Calculated properties

When Ca on Hf's site next to Ca on Hf's site in monoclinic HfO2 in P21/c is calculated with HSE06 (remark: shallow levels aren't counted), the minimum stable defect charge q is -4 e.